DFT results

uncovered (0001) face of ruthenium, band of the symmetric Ru-O stretch of O bonded to three Ru (one mode per cell) at the reacting site after the step OMe* → O* + CH3* (earlier: OMe is adsorbed alone), A_cell = 1.0 nm² by PBEsol (remark: such values missed their lab check in r2SCAN+rVV10; the product may have lower forms) → harmonic frequency 518 cm^-1
low-cristobalite SiO2(101) with 4.9 single silanol groups per square nanometre, reaction O-Cu(hfac)* + H2O → O-Cu(OH)* + Hhfac (co-reactant's ligand exchange; following O-H* + Cu(hfac)2 → O-Cu(hfac)* + Hhfac; the grafted Cu is bonded to one O of the surface), lateral cell area of 1.63 nm² by ωB97M-V//r²SCAN+rVV10 (remark: r2SCAN+rVV10 missed its lab check on barriers; a higher saddle may lie on the way) → energy barrier measured from the adsorbed state 1.51 eV, apparent barrier referenced to separated reactants 0.48 eV, reverse activation barrier measured from the adsorbed final state 0.15 eV, maximum uphill energy along the full pathway through desorption, from any state to any later one 1.97 eV
clean Pt(111) single-crystal surface, ordered monolayer of the thiol C6H5F9S (R-SH → RS* + ½ H2, R = 1H,1H,2H,2H-perfluorohexyl), Γ = 2.5 molecules nm⁻², 1/cell by rev-vdW-DF2 → number of gauche dihedrals in the tail chains 0 per cell, mean number of adsorbate–substrate bonds 2 per molecule, mean S_ads–Pt_surf bond length 2.31 Å
zinc-blende ZnS, Al_i by HSE06 (remark: a lower state may be missing; the guest may have taken a host atom's site; the host's gap may be too narrow; this method missed its lab check) → (+/−) charge transition level above the VBM 3.24 eV, (+/−) charge transition level below the CBM 0.13 eV
HfO2 (Pca21), Y_Hf-Ta_Hf, ground-state structure at each charge state q by DD-r²SCAN (remark: not checked against measurements) → (+/0) charge transition level above the VBM 0.85 eV, pressure coefficient of ε(+1/0) − EV -4 meV/GPa, shift per unit pressure of the (+1/0) trap depth measured from the conduction band edge, EC − ET 15 meV/GPa
diffusion of the pair of substitutional W and a vacancy on Cu sites along the (211) twin boundary in θ-CuAl2 by RPBE (remark: not checked against measurements; the defect's lowest form includes an antisite, and might come apart; a path might leave an antisite behind; may depend on the cell's width; a lower path may exist) → barrier height for diffusive migration along [01-1] 1.61 eV, in-plane diffusion barrier normal to [01-1] 1.61 eV, minimum migration barrier over directions, relative to the bulk value 0.78 eV, migration barrier in the easiest direction minus the bulk's, plus the segregation energy -0.29 eV
4H-SiC, vanadium-on-Si substitution paired with a Sc-on-Si substitution, ground-state structure at each charge state q by HSE06 (remark: not checked against measurements) → formation energy change ΔE_form of the defect in charge state 0 for a -1.5% hydrostatic change in cell volume 248 meV, formation energy change ΔE_form of the defect in charge state 0 for a +1.5% hydrostatic change in cell volume -243 meV, formation energy at -2% (001) biaxial strain relative to the unstrained crystal, q = 0 712 meV, formation energy at +2% (001) biaxial strain relative to the unstrained crystal, q = 0 -756 meV, formation enthalpy change of the defect in charge state 0 with uniaxial loading along [100] to -1% strain, preferred orientation 127 meV, formation enthalpy change of the defect in charge state 0 with uniaxial loading along [100] to +1% strain, preferred orientation -159 meV
bare Al(111), band of the C-H stretch of CH bonded to two C and Ru (5 modes per cell) at the reacting site after the step RuCp2 → Ru(C5H5)* + C5H5*, 1.1 nm² cell by r²SCAN+rVV10 (remark: the product may have lower forms) → ⟨d⟩ of the stretching bonds 1.081 Å, Cartesian force constant of the bonded pair projected onto the bond axis 33.8 eV/Å²
reaction Mo(CH2CHCH2)Cp(CO)2* → MoCp(CO)2* + CH2CHCH2* on Mo(321) precovered with 6.6 CO per nm², lateral cell area: 1.67 nm² by harmonic transition-state theory on rev-vdW-DF2 (remark: this method missed its lab check on clean surfaces' barriers; an adsorbate's ring lies on the surface, and has nearly left its metal; the barrier may be far too high, as the path may not begin at the reactant's lowest pose; the saddle is mainly another motion than the bond's breaking; may be too fast, as any rise to the separated fragments isn't counted) → decadic logarithm of the forward rate coefficient in s⁻¹ at 200 °C 5.2, decadic logarithm of the forward rate coefficient in s⁻¹ at 300 °C 6.7, decadic logarithm of the forward rate coefficient in s⁻¹ at 400 °C 7.7
Cl-covered Ge(001)-2×1, reaction SiH2(g) + Cl* → SiH2Cl* (insertion in a surface bond) at a surface Sn atom next to Ge, lateral cell area of 2.56 nm² by ωB97M-V//r²SCAN+rVV10 (remark: not checked against measurements; a structure isn't fully relaxed) → adsorption energy of the reactant before it reacts (negative values mean binding) -1.54 eV, reaction energy ΔE, separated reactants → product -3.07 eV
aqueous etch step in which H2O cleaves the Ge-Ge bond of GeH(OH)2-GeH3 (cluster model of Ge) with assistance from NH3, with 3 extra explicit water molecules and 1 M etchant, via an associative route by PBE0-D3(BJ)/SMD//B3LYP-D4 (remark: this method missed its lab check) → ΔG(separated reactants → reactant complex) at 25 °C 15.1 kJ/mol, Gibbs energy change from the separated reactants to the first intermediate (adduct) at 25 °C 52.1 kJ/mol, ΔG(separated reactants → TS2) for Ge–Ge bond cleavage at 25 °C 96.8 kJ/mol, Gibbs free energy of the second intermediate (bond cleaved, new group on the central atom) relative to the separated reactants at 25 °C 85.6 kJ/mol, relative Gibbs energy of the third transition state (hydrogen transfer, 25 °C, separated reactants = 0) 98.8 kJ/mol, Gibbs free energy of the product complex relative to the separated reactants at 25 °C 18.5 kJ/mol
IrCl3 adsorbed on Ir(111) precovered with 15.5 Zn per nm², 1.03 nm² cell by RPBE//rev-vdW-DF2 (remark: the same calculation in rev-vdW-DF2 missed its lab check on clean surfaces; it may split as it lands) → adsorption energy E_ads (negative = bound) -2.27 eV, weakening of adsorption relative to the clean surface (positive if weaker) 0.79 eV